Q: What does HSE06 give for ordered Hf0.5Ti0.5SiS4 (space group I-4m2) (-0.75% uniaxial strain along [100])?
A: The calculated direct band gap is 2.003 eV.

Task: estimate the HSE06 result for InBiO4 (space group Cmmm) (+0.75% biaxial strain in the (001) plane).
Answer: calculated direct band gap 0.934 eV, strain energy per atom 1.120 meV per atom and average in-plane stress (tensile positive) 1.855 GPa

Task: estimate the WC result for LiHfPdGa (space group F-43m).
Answer: calculated direct band gap 1.462 eV

Task: estimate the LDA result for ordered BeZnS1.75Se0.25 (space group P3m1).
Answer: calculated direct band gap 2.757 eV

Q: What does GGA-PBEsol give for Ba3Ca3Bi2SbH3 (space group R32) (at 4 GPa)?
A: The calculated direct band gap is 0.368 eV.

Q: What does DD-r²SCANH give for CaCl2-type platinum(IV) oxide (-3% uniaxial strain along [001])?
A: The calculated direct band gap is 1.644 eV.

Q: What does LDA give for Sn2ZrF8 (space group C2/m) (+2.4% biaxial strain in the (001) plane)?
A: The calculated direct band gap is 4.021 eV.

Q: What does DD-PBE0 give for Ag2TlBiCl6 (space group R3)?
A: The calculated direct band gap is 4.770 eV.

Task: estimate the GGA-PBEsol result for Ga3AlAsSb3 (space group Cm) (on the lattice of Ga3AlPSb3) (remark: doubtful: the gap is so narrow that the bands may be crossed or inverted).
Answer: calculated direct band gap 0.200 eV

Q: What does SCAN+rVV10 give for OsGa3 (space group P42/mnm) (+2.4% biaxial strain in the (001) plane, other dimensions held)?
A: The calculated direct band gap is 1.069 eV.

Task: estimate the HSE06 result for ordered AlP0.25As0.5Sb0.25 (space group R3m) (at 3 GPa).
Answer: calculated direct band gap 1.488 eV

Q: What does HSE03 give for Ga2S2Te (space group I41md) (+3% uniaxial strain along [100])?
A: The calculated direct band gap is 2.772 eV.

Q: What does GGA-PBEsol give for wurtzite-derived beryllium silicon nitride (-0.8% biaxial strain in the (001) plane)?
A: The calculated direct band gap is 5.075 eV.

Task: estimate the GGA-PBEsol result for KInS (space group P21/m).
Answer: calculated direct band gap 1.008 eV

Experimentally, unstrained ZnSe (wurtzite, P63mc) has a band gap of 2.8 eV (300 K, direct).
Task: estimate the HISS result for 2H-zinc(II) selenide (-1.5% biaxial strain in the (10-10) plane).
Answer: calculated direct band gap 2.957 eV

Q: What does N12-SX give for Fr5CuO2Se (space group P4/mmm)?
A: The calculated direct band gap is 1.575 eV.